Simulation summary

Task: estimate the PBEsol result for La$_{2}$LuY$_{3}$Bi$_{6}$ [C2/m].
Answer: bulk modulus B$_{0}$ 57 GPa